Computed values

intermetallic Co3Fe (space group Pm-3m); PBE; net magnetic moment: 1.80 μB/atom
EuZnSiSe4 (space group Ama2), +1% biaxial strain parallel to (010); LDA; net magnetic moment: 1.00 μB/atom
intermetallic AlMn (space group Pm-3m); PBEsol; net magnetic moment: 0.93 μB/atom
calcium manganese oxide (Ca3Mn2O7) (space group Cmc21), under uniaxial strain of -1.5% in the [001] direction; PBEsol; net magnetic moment: 0.50 μB/atom